Computed values

- amorphous SiO2 surface with 4.1 OH groups per nm², band of the rock of CH3 bonded to Si (mixed with the antisymmetric Si-C stretch of CH3 bonded to Si; the 3rd highest in wavenumber of 3 such; one mode per cell) at the reacting site after the step O-H* + SiMe3(NC4H8) → O-SiMe2(NC4H8)* + CH4, lateral cell size 1.5 nm²: rev-vdW-DF2 (remark: such values missed their lab check in r2SCAN+rVV10; one small patch, and a learned potential made the glass; the product may have lower forms) harmonic wavenumber 673 cm-1